Computed values

With r²SCAN, we obtain for the (S_{Si} + Oᵢ) complex in diamond cubic silicon (#227) (charge +1, C1 symmetry, local vibrational mode: the highest of 2, an asymmetric Si-O-Si stretch) a Δω_harm (¹⁶O → ¹⁸O at the defect O) of -49.7 cm^-1.
With r²SCAN, we obtain for the (C_{Si} + Hᵢ) complex in 4H-silicon carbide (4H polytype, charge +1, Cs symmetry, local vibrational mode: the 4th highest of 6, in a phonon gap) (remark: its lab check passed, but had no case like this) a Δω_harm (H→D at the defect) of -13.2 cm^-1, a harmonic isotopic frequency ratio ω_H/ω_D (D substituted for the H atom of the defect) of 1.020, a harmonic isotopic shift Δν relative to ¹²C on ¹³C labeling of the defect's C atom of -1.4 cm^-1 and a Δν_harm (¹²C→¹³C, one C at 1.09 Å from defect H) of -13.2 cm^-1.